Calculated properties

crystal & case & method & remark & initial-state Zn 1s binding-energy shift (relative to its element's mean in the defect-free film) [eV] & initial-state Zn 1s binding-energy shift (relative to the same atom without the defect) [eV] \\
\hline
amorphous In-Ga-Zn oxide (In:Ga:Zn = 1:2:1) & Zn atom (bonded to 5 O; 2.87 Å from the defect) at an O vacancy holding two H (charge +2; as one H on metal and a hydroxyl; the missing O was bonded to 2 Ga and 1 Zn; nearest metals Ga at 1.6 Å, Zn at 2.7 Å, Ga at 2.8 Å, Ga at 2.8 Å and Ga at 3.1 Å) & r²SCAN & not checked against measurements; a learned potential made the glass; without the cell's charged background, about 0.2 eV higher per unit of positive charge; with the core hole its sign may differ & -0.11 & 0.01 \\